Simulation summary

MS-PBEl predicts that ordered Cd$_{0.5}$Hg$_{0.5}$CN$_2$ (space group P$\bar{3}$m1) ((3,3) superlattice) has an electron effective mass of 0.97 electron masses.
LDA predicts that delafossite AgScO$_2$ (space group R$\bar{3}$m) has an electron effective mass of 0.58 electron masses.
TASK gives Ta$_2$Nb$_2$FePt (space group Cmme) ((1,1) superlattice) a density of states within about 0.4 eV of the Fermi level of 0.850 states/eV per atom.
TPSS gives CsAlAsH (space group P3m1) (remark: doubtful) a hole mass (harmonic mean over directions) of 0.549 m_e.
r²SCAN predicts that PtAuIn3 (space group P2/c) (2 + 2 superlattice) has a formation energy of -0.38 eV per atom.
PET-MAD-S 1.6 (machine-learned potential) gives LiPdAu (space group P$\bar{4}$m2) ((2,2) superlattice) a volume of 17.9 Å³ per atom.
SCAN predicts that Zr$_2$Si (space group I4/mcm) has a density of states within about 0.4 eV of the Fermi level of 0.540 states/eV per atom.
r²SCAN gives BaLa2Fe (space group R3m) a formation energy of 0.35 eV per atom.